[transition-state theory on r2SCAN+rVV10] Cu (111), bare, reaction [C6H6N]* + NiCp2 → C5H5* + [C6H6N]Ni(C5H5) (NiCp2 = bis(cyclopentadienyl)nickel) at a full inhibitor layer of aniline (bound by aniline → C6H6N* + ½ H2; 5.4 per nm²), at a gas pressure of 10 Pa, in a 1.48 nm² simulation cell (remark: not checked against measurements; a surface atom is drawn up, over an unknown barrier; from a constrained structure, not a true saddle; the final products' energy is unknown; with estimated vibrations): log10 of net reaction events per site per second at 150 °C, disregarding competing reactions = -33.5, log10 of net reaction events per site per second at 250 °C, disregarding competing reactions = -27.0, log10 of net reaction events per site per second at 350 °C, disregarding competing reactions = -22.6
[r2SCAN+rVV10] amorphous HfO2 with 6.7 OH/nm², reaction O-[C3H9Si]* + HfI4 → O-HfI3* + [C3H9Si]I at a full inhibitor layer of (dimethylamino)trimethylsilane (bound by SiMe3(NMe2) + H* → SiC3H9* + C2H7N; 2.5 per nm²), in-plane cell area 1.19 nm² (remark: one patch of a glass that a learned potential made): Bader atomic charge of the O atom taking part in the reaction, at the transition state = -1.38 e, Bader atomic charge of the Si atom taking part in the reaction, at the transition state = 2.76 e, Bader atomic charge of the Hf atom taking part in the reaction, at the transition state = 2.20 e, Bader atomic charge of the I atom taking part in the reaction, at the transition state = -0.50 e